Simulation summary

formula	symmetry	case	method	remark	result
Al2O3/4H-SiC(0001)	-	O atom (bonded to 1 C at 1.44 Å and 1 Al at 1.75 Å with an angle of 138°; 2.4 Å from the defect's centre; 0.5 Å into the amorphous Al2O3 from the interface at the C face (000-1) of 4H-SiC) at an O vacancy (charge -1; spin moment 1 μB; 1.8 Å into the amorphous Al2O3 from the interface at the C face (000-1) of 4H-SiC) in a stack	PBEsol ΔSCF on HSE06 geometries	atoms' shifts narrowly missed their lab check; one small model of the interface	O 1s initial-state shift with respect to the average binding energy in the interior of the amorphous Al2O3 without the defect 0.24 eV; core-hole screening part of the oxygen 1s XPS peak shift from the mean position inside the defect-free amorphous Al2O3 layer -0.93 eV
β-Ga2O3	C2/m	phosphorus atom occupying an oxygen lattice site, on the O site with 4 Ga neighbours at a mean 2.01 Å, and after taking an electron on the O site with 3 Ga neighbours at a mean 1.87 Å, net spin 0 μB at charge +7 and 1 μB at charge +6	HISS	it has rearranged away from the named sites; the same atoms are lower as another defect; one charge is never the lowest (negative U); an unsure charge correction; one vibration describes it poorly; from an extrapolated curve; such barriers missed their lab check, and real ones can be far lower	classical electron capture barrier at charge +7 from the configuration coordinate diagram 0.01 eV; nonradiative electron capture barrier in the Marcus approximation, charge state +7 before capture 0.01 eV
clean GaN(10-10), with one Si atom in the nearest like top site that isn't bonded to the site	-	reaction NH3(g) → NH2* + H* (dissociative adsorption; NH2 goes to the Ga atom and H to the N atom) at two bonded surface atoms (bare Ga and bare N), 1.32 nm² cell	r²SCAN+rVV10	this method missed its lab check on barriers; the adsorbed state is at another site	ΔE‡ (from the adsorbed state) 1.10 eV
diffusion of the pair of substitutional Al and a vacancy on Ta sites along the (11-22) twin boundary in WC-type TaN	-	-	r2SCAN meta-GGA	not checked against measurements; not relaxed in its magnetic state	E_seg relative to the same defect in bulk TaN (negative = bound) -2.91 eV